DFT results

Task: estimate the r²SCAN+D4 result for ordered Cd0.25Hg0.75Te (space group P-4m2, No. 115) (+4.5% shear, axes [100] and [001]) (remark: without LO-TO splitting).
Answer: highest phonon wavenumber at q = 0 (without LO–TO splitting) 146 1/cm

Q: What does DFT-PBE give for Ca4PBiO (space group I4mm) (+0.5% biaxial strain in the (100) plane) (remark: without LO-TO splitting)?
A: The highest phonon wavenumber at q = 0 (without LO–TO splitting) is 357 1/cm.